Si(100)-(2×1):H with one H per dimer atom, etch step (*O)2(*SiH)SiF + HF(g) → (*O)(*SiH)SiF2 + *OH (HF breaking the Si-O back bond; O inserted in two of its back bonds), 1.18 nm² surface cell / transition-state theory on r2SCAN+rVV10 (remark: this method missed its lab check on barriers) / log10 reaction rate (s⁻¹ per free site, from gas, 1 Torr, 25 °C): -5.0 / log10 reaction rate (s⁻¹ per free site, from gas, 1 Torr, 250 °C): -1.8 / log10 reaction rate (s⁻¹ per free site, from gas, 1 Torr, 600 °C): 0.0 / log10 of the forward rate constant (s⁻¹) at 25 °C, starting from the adsorbed reactant: -1.7 / log10 of the forward rate constant (s⁻¹) at 250 °C, starting from the adsorbed reactant: 4.1 / log10 of the forward rate constant (s⁻¹) at 600 °C, starting from the adsorbed reactant: 7.2
O vacancy near the interface of nitrided SiO2 on Si(001), 5.0 Å into the amorphous SiO2 from interface 1, total charge 0, reaction: Si-Si + H2 → Si-H + H-Si / RPBE (remark: one path at one site in one model; not checked against measurements) / forward activation energy: 2.57 eV / back-reaction barrier, E_b,rev: 1.90 eV / reaction energy: 0.67 eV